Relaxed structures from a DFT study of interstitial H near the interface of orthorhombic Hf0.5Zr0.5O2(100) on amorphous SiO2

They can include metastable forms and reference structures, such as a clean host or a free molecule. Learned potentials proposed many of the starting structures, and made any amorphous part.

A periodic cell (HHf25O174Si37Zr25, charge +1), relaxed in HSE06:
262
Lattice="11.3069 0 0 0.0483 11.343 0 0 0 25.8547" pbc="T T T"
O 9.692 7.986 0.03
O 11.205 10.26 0.069
O 6.747 1.069 0.191
O 2.886 6.006 0.163
O 4.961 7.652 0.24
O 9.313 1.891 0.298
O 0.349 6.784 0.332
O 7.271 8.851 0.27
O 4.9 4.135 0.428
O 2.456 10.927 0.391
Zr 2.418 1.836 0.962
Zr 9.119 4.127 0.962
Hf 1.099 4.975 0.954
Hf 3.56 9.29 1.053
Zr 11.294 8.594 1.213
Zr 4.648 5.848 1.302
Zr 6.832 10.693 1.292
Hf 10.462 0.605 1.449
Hf 5.918 2.784 1.379
Hf 8.228 7.4 1.411
O 4.244 1.619 1.804
O 8.79 10.752 1.772
O 10.913 3.719 1.86
O 6.589 6.209 1.888
O 1.86 8.466 1.901
O 5.318 10.1 2.42
O 0.927 1.097 2.48
O 7.691 3.332 2.451
O 2.019 3.41 2.457
O 8.888 5.615 2.601
O 9.903 7.935 2.575
O 3.207 5.593 2.666
O 4.157 7.924 2.666
O 11.028 10.234 2.708
O 6.48 1.028 2.766
O 5.296 4.046 3.024
O 0.708 6.161 2.952
O 7.486 8.699 2.975
O 9.794 1.634 3.123
O 3.011 10.757 3.059
Zr 4.589 0.516 3.623
Zr 0.257 2.853 3.622
Zr 2.421 7.334 3.616
Zr 7.057 5.121 3.657
Zr 9.263 9.701 3.73
Hf 7.953 1.817 4.033
Hf 3.429 4.083 4.021
Hf 10.305 6.306 4.022
Hf 5.648 8.6 3.966
Hf 1.252 10.889 3.996
O 3.509 1.998 4.488
O 10.349 4.251 4.542
O 5.837 6.545 4.49
O 1.258 8.803 4.522
O 8.113 11.111 4.559
O 5.07 10.352 5.042
O 0.513 1.292 5.057
O 7.307 3.566 5.077
O 2.759 5.822 5.129
O 9.577 8.1 5.067
O 1.682 3.558 5.242
O 8.475 5.832 5.23
O 3.953 8.087 5.27
O 10.714 10.386 5.294
O 6.201 1.301 5.361
O 4.694 4.273 5.724
O 0.185 6.54 5.732
O 6.973 8.835 5.681
O 2.472 11.102 5.737
O 9.179 2.033 5.778
Zr 2.303 1.81 6.285
Zr 9.113 4.09 6.299
Zr 4.58 6.348 6.277
Zr 0.078 8.634 6.273
Zr 6.857 10.893 6.292
Hf 10.369 0.639 6.627
Hf 8.123 7.432 6.588
Hf 3.648 9.684 6.608
Hf 5.869 2.894 6.664
Hf 1.366 5.143 6.657
O 6.428 6.252 7.126
O 1.924 8.574 7.144
O 4.136 1.765 7.199
O 10.945 3.993 7.195
O 8.669 10.867 7.227
O 0.827 1.15 7.637
O 7.631 3.447 7.737
O 3.147 5.672 7.7
O 9.885 7.978 7.656
O 5.398 10.252 7.663
O 8.776 5.702 7.846
O 11.034 10.228 7.843
O 1.988 3.41 7.944
O 4.273 7.994 7.871
O 6.528 1.17 8.004
O 0.76 6.287 8.347
O 7.519 8.592 8.331
O 5.25 3.977 8.429
O 3.066 10.838 8.38
O 9.769 1.767 8.455
Zr 4.722 0.67 8.929
Zr 6.945 5.233 8.912
Zr 2.502 7.444 8.874
Zr 9.221 9.741 8.888
Zr 0.179 2.905 8.956
Hf 10.211 6.424 9.176
Hf 1.22 10.843 9.155
Hf 3.426 4.065 9.339
Hf 5.7 8.713 9.275
Hf 7.935 1.95 9.361
O 5.714 6.635 9.69
O 1.228 8.793 9.66
O 10.31 4.365 9.838
O 3.515 1.982 9.98
O 8.326 11.303 10.099
O 0.557 1.216 10.173
O 9.606 8.162 10.235
O 2.74 5.847 10.262
O 5.163 10.493 10.251
O 7.317 3.715 10.424
O 8.416 5.987 10.405
O 10.72 10.375 10.365
O 3.9 8.224 10.549
O 6.167 1.479 10.616
O 1.607 3.556 10.628
O 7.04 9.017 10.934
O 11.328 6.568 11.009
O 4.67 4.329 11.051
O 2.273 10.884 11.129
O 9.163 2.225 11.188
Zr 4.465 6.432 11.447
Zr 0.134 8.66 11.431
Zr 2.194 1.585 11.52
Zr 9.05 4.305 11.511
Hf 10.111 0.48 11.621
Zr 6.663 11.01 11.594
Hf 8.237 7.584 11.824
Hf 1.251 5.288 11.86
Hf 5.909 3.09 12.121
O 6.394 6.438 12.153
O 1.814 8.269 12.296
Hf 3.349 9.519 12.314
O 10.878 4.019 12.522
O 0.304 1.518 12.64
O 8.462 11.224 12.716
O 3.022 5.853 12.837
O 9.901 8.21 12.88
O 10.93 10.379 12.945
O 3.488 1.054 12.96
O 8.784 5.847 12.988
O 6.105 1.287 13.12
O 5.166 10.44 13.059
O 7.449 3.864 13.235
O 4.625 7.796 13.171
O 1.909 3.322 13.279
Si 0.3 2.917 13.436
O 7.298 8.357 13.511
O 4.551 3.456 13.584
Si 6.117 7.306 13.565
H 8.435 11.07 13.669
Si 4.798 0.549 13.777
O 0.818 5.881 13.776
Si 10.369 9.286 14.019
Si 7.816 5.211 14.15
O 2.72 9.896 14.176
Si 2.292 6.158 14.33
Si 3.182 3.545 14.397
O 6.499 6.094 14.609
O 0.333 8.748 14.813
O 11.04 2.711 14.879
O 9.218 9.654 15.107
O 2.91 4.924 15.18
O 2.554 7.477 15.196
Si 1.901 8.964 15.192
O 4.775 0.701 15.399
O 2.875 2.377 15.475
O 8.695 5.031 15.484
O 0.367 0.329 15.992
Si 11.066 1.8 16.216
Si 4.111 1.852 16.373
O 9.51 7.398 16.425
O 5.065 3.169 16.532
O 9.511 1.603 16.604
Si 9.213 8.983 16.623
Si 9.407 5.812 16.727
O 1.795 9.586 16.698
O 10.801 5.057 17.055
Si 0.559 10.526 17.156
O 0.543 2.676 17.317
O 7.493 3.089 17.323
O 7.789 9.191 17.413
O 10.459 9.714 17.368
Si 6.035 3.601 17.753
O 3.681 1.411 17.873
Si 8.7 2.197 17.87
Si 11.081 3.855 18.122
O 6.09 5.177 18.139
O 8.622 5.613 18.103
O 0.813 0.005 18.516
O 8.098 0.969 18.706
O 9.733 3.136 18.697
Si 7.073 8.947 18.888
O 5.55 2.769 19.045
Si 7.323 5.838 19
O 5.463 9.09 19.186
Si 4.248 1.865 19.346
O 0.661 4.36 19.341
O 7.303 7.41 19.274
O 1.298 6.912 19.701
O 7.798 9.979 19.894
Si 8.458 0.077 19.999
Si 0.323 10.951 19.99
O 4.701 0.553 20.142
O 0.569 9.376 20.061
O 10.077 11.245 20.108
O 3.29 2.674 20.387
O 7.45 5.09 20.417
Si 1.168 5.451 20.384
O 3.094 8.741 20.43
Si 1.56 8.246 20.583
Si 4.699 8.817 20.616
O 2.63 5.099 20.935
O 0.995 0.424 21.162
O 5.077 4.357 21.235
O 7.995 0.881 21.293
Si 3.564 3.907 21.439
O 5.208 7.47 21.361
Si 4.69 0.184 21.722
Si 6.585 4.628 21.698
O 0.187 5.543 21.673
O 5.075 9.961 21.702
O 1.066 7.961 22.103
O 7.242 3.271 22.252
O 3.267 0.431 22.387
Si 7.243 1.678 22.439
O 5.747 1.085 22.545
Si 1.694 0.643 22.584
O 6.509 5.782 22.835
Si 0.457 6.641 22.839
Si 5.48 7.034 22.898
O 3.351 3.66 23.033
O 1.382 2.115 23.18
O 4.106 6.69 23.663
O 10.41 6.777 23.704
O 1.24 10.911 23.699
O 8.079 1.418 23.805
O 6.186 8.225 23.762
O 1.624 6.233 23.864
Si 2.497 2.844 24.144
Si 2.842 6.946 24.67
O 3.303 1.741 24.989
O 2.682 8.472 25.179
Si 7.932 1.91 25.306
Si 10.199 6.447 25.29
Si 5.895 8.68 25.264
Si 1.146 11.095 25.283
O 1.865 3.578 25.505
O 10.687 4.802 25.549
O 7.445 3.409 25.676
O 5.222 10.102 25.656
O 0.594 1.216 25.81
O 8.652 5.9 25.844

A periodic cell (HHf50O348Si74Zr50, charge +1), relaxed in HSE06:
523
Lattice="11.3553 11.343 0 -11.2586 11.343 0 0 0 25.8547" pbc="T T T"
O -1.614 7.98 0.024
O -1.565 19.321 0.025
O -0.103 10.252 0.066
O -0.052 21.593 0.057
O 2.886 5.996 0.163
O -6.346 7.646 0.238
O 4.961 7.644 0.24
O -4.509 12.404 0.187
O 6.793 12.406 0.183
O 2.936 17.342 0.158
O 0.35 6.778 0.324
O -4.034 8.846 0.263
O 7.272 8.844 0.262
O -1.942 13.226 0.294
O 9.362 13.228 0.286
O 0.401 18.121 0.326
O -8.851 10.92 0.382
O 2.455 10.918 0.386
O -6.355 15.472 0.419
O 4.951 15.476 0.416
Hf 1.097 4.968 0.95
Zr -2.19 4.121 0.955
Zr -8.841 13.172 0.956
Zr 2.463 13.172 0.964
Zr -2.138 15.463 0.962
Hf 1.15 16.315 0.961
Hf -7.745 9.289 1.057
Hf 3.562 9.286 1.056
Zr -0.012 8.587 1.212
Zr 0.037 19.931 1.208
Zr 4.65 5.838 1.302
Zr -4.471 10.685 1.29
Zr 6.833 10.687 1.287
Zr 4.697 17.183 1.301
Hf -3.078 7.394 1.407
Hf -0.796 11.942 1.45
Hf 10.511 11.942 1.439
Hf -5.34 14.121 1.374
Hf 5.964 14.123 1.371
Hf -3.029 18.736 1.407
O -0.395 3.711 1.848
O -2.515 10.747 1.767
O 8.791 10.746 1.758
O -7.014 12.956 1.792
O 4.29 12.96 1.799
O -4.717 6.205 1.88
O 1.862 8.46 1.896
O -0.344 15.054 1.858
O -4.667 17.545 1.881
O 1.91 19.801 1.893
O 2.019 3.406 2.445
O -5.988 10.09 2.412
O 5.318 10.094 2.414
O -3.567 14.668 2.446
O 7.737 14.671 2.438
O 0.93 1.091 2.462
O 0.976 12.434 2.476
O 2.066 14.745 2.456
O -2.418 5.61 2.592
O -1.403 7.929 2.569
O -2.37 16.952 2.597
O -1.354 19.272 2.569
O 3.21 5.589 2.664
O -7.15 7.916 2.664
O 4.157 7.92 2.664
O -0.278 10.228 2.706
O 3.248 16.927 2.656
O -0.23 21.572 2.695
O -4.78 12.364 2.762
O 6.526 12.367 2.753
O 0.709 6.155 2.941
O 0.754 17.497 2.944
O -3.819 8.696 2.966
O 7.487 8.694 2.965
O -8.293 10.747 3.037
O -5.962 15.386 3.013
O 5.341 15.391 3.01
O -1.513 1.63 3.107
O 3.013 10.753 3.051
O -1.464 12.972 3.12
Zr 0.257 2.849 3.614
Zr 2.423 7.329 3.617
Zr -6.67 11.851 3.617
Zr 4.641 11.856 3.621
Zr 0.305 14.19 3.626
Zr 2.469 18.67 3.616
Zr -4.248 5.117 3.654
Zr -2.041 9.694 3.73
Zr 9.265 9.696 3.725
Zr -4.199 16.46 3.657
Hf 3.431 4.08 4.019
Hf -0.999 6.299 4.018
Hf -5.657 8.593 3.964
Hf 5.65 8.596 3.965
Hf -10.052 10.882 3.984
Hf 1.256 10.884 3.996
Hf -3.306 13.155 4.033
Hf 8 13.157 4.022
Hf 3.477 15.422 4.02
Hf -0.953 17.645 4.022
O -0.957 4.247 4.527
O -5.468 6.54 4.482
O 5.838 6.54 4.482
O 1.259 8.799 4.514
O 8.11 11.107 4.537
O -7.745 13.337 4.472
O 3.562 13.337 4.482
O -0.907 15.59 4.538
O 1.309 20.14 4.511
O -3.191 11.106 4.552
O 0.517 1.285 5.03
O -6.234 10.346 5.032
O 5.07 10.348 5.036
O 2.762 5.818 5.124
O -1.728 8.094 5.061
O 0.562 12.629 5.053
O -3.951 14.906 5.072
O 7.353 14.905 5.062
O 2.807 17.16 5.121
O -1.682 19.44 5.06
O 1.685 3.554 5.231
O -2.829 5.827 5.224
O 1.734 14.895 5.242
O -2.781 17.171 5.227
O -7.351 8.08 5.268
O 3.955 8.083 5.268
O -0.59 10.38 5.291
O 6.25 12.639 5.347
O -0.537 21.723 5.275
O -5.053 12.639 5.358
O 0.192 6.538 5.719
O -4.328 8.831 5.671
O 6.973 8.829 5.67
O -8.824 11.097 5.715
O 2.476 11.098 5.732
O -6.562 15.611 5.716
O 4.743 15.613 5.715
O 0.239 17.879 5.723
O -2.078 13.372 5.772
O 9.23 13.376 5.755
Zr -2.194 4.083 6.295
Zr 4.581 6.348 6.279
Zr 0.083 8.63 6.272
Zr -4.448 10.889 6.29
Zr 6.859 10.89 6.288
Zr -8.955 13.147 6.276
Zr 2.361 13.146 6.292
Zr -2.146 15.43 6.302
Zr 4.627 17.686 6.279
Zr 0.125 19.976 6.269
Hf -3.182 7.428 6.585
Hf -7.658 9.681 6.605
Hf 3.655 9.684 6.613
Hf -0.887 11.979 6.627
Hf 10.415 11.978 6.609
Hf -3.135 18.775 6.591
Hf 1.369 5.14 6.654
Hf -5.39 14.234 6.663
Hf 5.91 14.226 6.663
Hf 1.414 16.482 6.657
O -4.879 6.255 7.117
O 1.928 8.573 7.137
O -4.829 17.587 7.119
O 1.971 19.918 7.138
O -0.359 3.998 7.175
O -2.635 10.863 7.221
O 8.678 10.853 7.184
O -7.121 13.104 7.187
O 4.184 13.104 7.2
O -0.314 15.33 7.189
O 0.825 1.143 7.592
O -1.418 7.975 7.648
O 0.879 12.489 7.633
O -1.365 19.308 7.644
O 3.151 5.669 7.693
O -5.906 10.245 7.652
O 5.407 10.25 7.659
O -3.625 14.784 7.732
O 7.675 14.791 7.719
O 3.194 17.013 7.692
O -2.53 5.701 7.839
O -0.271 10.226 7.841
O -2.483 17.041 7.846
O -0.224 21.568 7.827
O 1.991 3.404 7.934
O -7.038 7.991 7.869
O 4.278 7.992 7.867
O 2.035 14.751 7.944
O -4.731 12.509 8
O 6.571 12.517 7.987
O 0.763 6.289 8.335
O -3.785 8.589 8.324
O 7.523 8.586 8.321
O 0.808 17.623 8.344
O -1.532 1.775 8.421
O -8.237 10.839 8.366
O 3.071 10.833 8.378
O -1.487 13.104 8.45
O -6.007 15.314 8.423
O 5.297 15.323 8.419
Zr 0.18 2.892 8.943
Zr -4.361 5.229 8.907
Zr 2.511 7.442 8.872
Zr -2.082 9.738 8.886
Zr 9.223 9.749 8.882
Zr -6.539 12.012 8.925
Zr -4.315 16.575 8.913
Zr 2.545 18.786 8.878
Zr 4.797 11.991 8.962
Zr 0.23 14.245 8.958
Hf -10.088 10.832 9.144
Hf -1.091 6.42 9.17
Hf 1.228 10.84 9.152
Hf -1.048 17.773 9.181
Hf 3.425 4.054 9.342
Hf -5.606 8.706 9.27
Hf 5.709 8.722 9.287
Hf 3.478 15.399 9.342
Hf -3.322 13.289 9.359
Hf 7.984 13.284 9.351
O -5.592 6.631 9.684
O 5.712 6.628 9.686
O 1.231 8.789 9.652
O 1.267 20.125 9.658
O -0.985 4.369 9.825
O -0.945 15.705 9.835
O 8.308 11.296 9.977
O -7.723 13.326 9.985
O 3.574 13.321 9.986
O 0.644 1.227 10.098
O -2.976 11.297 10.094
O -1.698 8.16 10.229
O -6.135 10.491 10.236
O 0.609 12.557 10.17
O -1.652 19.512 10.23
O 2.74 5.841 10.253
O 5.165 10.481 10.253
O 2.787 17.186 10.256
O -2.887 5.986 10.395
O -0.582 10.371 10.363
O -3.94 15.054 10.419
O 7.358 15.066 10.409
O -2.841 17.327 10.404
O -0.54 21.735 10.36
O -7.403 8.219 10.547
O 3.896 8.216 10.543
O 1.614 3.557 10.623
O -5.081 12.816 10.615
O 6.243 12.815 10.631
O 1.656 14.894 10.627
O -4.264 9.011 10.93
O 7.03 8.981 10.936
O 0.028 6.569 11.001
O -6.586 15.667 11.045
O 4.717 15.669 11.046
O 0.058 17.91 11.012
O -2.142 2.232 11.144
O -9.03 10.861 11.119
O 2.274 10.881 11.122
O -2.091 13.563 11.178
Zr 4.464 6.425 11.44
Zr 0.146 8.656 11.428
Zr 4.512 17.768 11.445
Zr 0.168 20.025 11.443
Zr -2.258 4.295 11.492
Zr -9.085 12.91 11.506
Zr 2.25 12.922 11.522
Zr -2.209 15.645 11.507
Zr -4.647 11.001 11.591
Hf -1.144 11.819 11.615
Zr 6.745 10.987 11.682
Hf 10.032 11.771 11.664
Hf -3.066 7.577 11.818
Hf -3.024 18.923 11.83
Hf 1.245 5.275 11.851
Hf 1.29 16.632 11.854
O -4.911 6.436 12.143
Hf -5.354 14.425 12.116
Hf 5.963 14.413 12.11
O 6.387 6.402 12.154
O 1.825 8.274 12.29
Hf -7.975 9.51 12.32
Hf 3.372 9.524 12.302
O 1.859 19.595 12.287
O -0.436 4.013 12.513
O -0.384 15.352 12.52
O 0.274 1.504 12.594
O 8.457 11.145 12.594
O 0.353 12.855 12.638
O -2.845 11.225 12.711
O 3.016 5.836 12.828
O 3.062 17.194 12.831
O -1.402 8.206 12.874
O -0.378 10.378 12.946
O -1.37 19.549 12.879
O -0.297 21.691 12.937
O -2.52 5.843 12.979
O -7.786 12.369 12.957
O 3.53 12.379 12.966
O -2.477 17.172 12.991
O -6.142 10.424 13.052
O 5.167 10.428 13.081
O -5.165 12.618 13.113
O 6.141 12.64 13.139
O -6.682 7.78 13.176
O 4.624 7.776 13.164
O -3.81 15.185 13.236
O 7.505 15.198 13.22
O 1.894 3.296 13.269
O 1.958 14.658 13.276
Si 0.281 2.886 13.408
Si 0.35 14.255 13.433
O -4.006 8.348 13.509
O 7.291 8.319 13.518
Si -5.187 7.296 13.559
Si 6.11 7.272 13.563
O -6.722 14.778 13.574
O 4.595 14.797 13.574
H -2.875 11.081 13.665
O 0.812 5.878 13.765
Si -6.471 11.876 13.767
Si 4.848 11.882 13.786
O 0.86 17.209 13.774
Si -0.936 9.28 14.014
Si -0.928 20.644 14.019
Si -3.487 5.198 14.136
O -8.601 9.885 14.18
O 2.725 9.883 14.167
Si -3.446 16.533 14.15
Si 2.287 6.143 14.318
Si 2.332 17.496 14.324
Si 3.165 3.523 14.383
Si 3.232 14.887 14.39
O -4.803 6.081 14.6
O -4.771 17.404 14.612
O 0.334 8.741 14.809
O 0.353 20.091 14.813
O -0.276 2.687 14.858
O -0.211 14.044 14.88
O -2.086 9.644 15.106
O 9.2 9.613 15.129
O 2.896 4.903 15.167
O 2.553 7.461 15.188
Si 1.906 8.95 15.178
O 2.96 16.266 15.174
O 2.579 18.815 15.195
Si 1.917 20.299 15.187
O -6.487 12.03 15.391
O 4.806 12.034 15.409
O -2.613 5.018 15.475
O -8.389 13.705 15.472
O 2.921 13.727 15.477
O -2.569 16.357 15.488
O -10.906 11.654 15.987
O 0.418 11.656 15.99
Si -0.251 1.785 16.198
Si -0.189 13.129 16.211
O -1.797 7.384 16.422
Si -7.151 13.18 16.364
Si 4.152 13.191 16.373
O -6.196 14.496 16.53
O 5.114 14.503 16.539
O -1.741 18.714 16.459
Si -2.089 8.97 16.619
O -1.746 12.932 16.597
O 9.554 12.943 16.602
Si -2.049 20.302 16.629
Si -1.903 5.796 16.718
O 1.802 9.569 16.689
Si -1.854 17.13 16.734
O 1.826 20.917 16.699
O -0.508 5.044 17.05
Si 0.567 10.508 17.149
O -0.462 16.368 17.059
Si 0.588 21.856 17.154
O 0.54 2.664 17.297
O 0.592 13.994 17.324
O -3.766 14.412 17.321
O 7.542 14.42 17.344
O -3.51 9.179 17.415
O 7.785 9.157 17.425
O -0.841 9.697 17.367
O -0.812 21.043 17.388
Si -5.224 14.925 17.75
Si 6.082 14.93 17.761
O -7.578 12.738 17.867
O 3.717 12.755 17.876
Si -2.559 13.519 17.864
Si 8.753 13.524 17.873
Si -0.224 3.838 18.111
O -2.687 5.599 18.097
Si -0.179 15.171 18.127
O -5.17 16.499 18.144
O 6.136 16.507 18.148
O -2.638 16.922 18.113
O -10.468 11.348 18.51
O 0.872 11.326 18.512
O -1.567 3.121 18.7
O -3.164 12.287 18.695
O 8.163 12.289 18.708
O -1.527 14.449 18.702
Si -4.225 8.933 18.889
Si 7.074 8.921 18.894
Si -3.981 5.824 18.999
O -5.707 14.091 19.043
Si -3.936 17.157 19.006
O 5.595 14.099 19.054
O -5.836 9.076 19.186
O 5.462 9.068 19.189
O 0.666 4.349 19.328
O -3.997 7.397 19.275
O 7.299 7.385 19.29
Si -7.012 13.191 19.339
Si 4.289 13.198 19.348
O 0.704 15.679 19.348
O 1.297 6.903 19.697
O 1.343 18.235 19.695
O -3.502 9.963 19.899
O 7.792 9.957 19.902
Si 0.326 10.94 19.986
Si -2.798 11.407 19.994
Si 8.506 11.396 20.003
O 0.632 20.707 20.044
Si 0.369 22.279 19.986
O 0.563 9.365 20.068
O -1.226 11.241 20.1
O 10.075 11.212 20.141
O -6.56 11.88 20.138
O 4.737 11.88 20.139
O -3.853 5.079 20.418
Si 1.17 5.438 20.375
O -8.208 8.712 20.422
O 3.091 8.732 20.429
O -7.97 14.003 20.379
O 3.337 14.006 20.395
O -3.808 16.407 20.422
Si 1.213 16.777 20.384
Si 1.559 8.234 20.581
Si -6.604 8.799 20.612
Si 4.697 8.802 20.617
Si 1.61 19.571 20.572
O 2.634 5.088 20.921
O 2.677 16.431 20.934
O -10.254 11.752 21.152
O 1.044 11.76 21.157
O -6.181 15.682 21.234
O 5.125 15.695 21.237
O -3.259 12.219 21.285
O 8.031 12.208 21.289
Si 3.561 3.893 21.431
O -6.088 7.456 21.359
O 5.2 7.455 21.364
Si 3.612 15.241 21.443
O 0.193 5.528 21.668
O -6.238 9.945 21.7
O 5.075 9.948 21.701
Si -6.569 11.512 21.719
Si 4.733 11.514 21.72
Si -4.676 15.954 21.702
Si 6.634 15.961 21.697
O 0.235 16.872 21.674
O 1.069 7.945 22.102
O 1.11 19.293 22.092
O 7.287 14.601 22.248
O -4.022 14.599 22.263
O -7.989 11.769 22.385
O 3.311 11.756 22.389
Si -4.012 13.005 22.439
Si 7.286 13.008 22.435
O -5.505 12.405 22.541
O 5.788 12.419 22.541
Si -9.564 11.976 22.576
Si 1.74 11.979 22.582
O -4.794 5.77 22.836
Si 0.46 6.625 22.836
O -4.753 17.111 22.835
Si 0.506 17.975 22.836
Si -5.823 7.023 22.898
Si 5.476 7.02 22.9
O 3.344 3.651 23.024
O 3.4 14.997 23.036
O 1.378 2.105 23.17
O 1.433 13.452 23.176
O 4.105 6.674 23.665
O -0.896 6.767 23.696
O -10.065 10.899 23.69
O 1.233 10.905 23.696
O 4.157 18.024 23.659
O -0.847 18.11 23.701
O -5.119 8.216 23.761
O 6.184 8.213 23.761
O -3.175 12.743 23.803
O 8.123 12.748 23.799
O 1.625 6.219 23.862
O 1.677 17.572 23.857
Si 2.49 2.835 24.137
Si 2.544 14.18 24.146
Si 2.841 6.936 24.671
Si 2.893 18.284 24.668
O -7.959 13.076 24.979
O 3.349 13.074 24.987
O 2.683 8.463 25.175
O 2.734 19.81 25.173
Si -1.108 6.442 25.284
Si -5.413 8.674 25.262
Si 5.893 8.671 25.262
Si -10.16 11.086 25.274
Si 1.145 11.088 25.281
Si -3.323 13.244 25.304
Si 7.979 13.246 25.299
Si -1.057 17.782 25.288
O 1.861 3.57 25.496
O -0.621 4.798 25.541
O 1.913 14.913 25.507
O -0.568 16.139 25.549
O 5.222 10.094 25.65
O -6.084 10.097 25.65
O -3.81 14.743 25.669
O 7.493 14.746 25.664
O 0.594 1.207 25.796
O -2.656 5.895 25.836
O 0.641 12.552 25.806
O -2.605 17.235 25.84
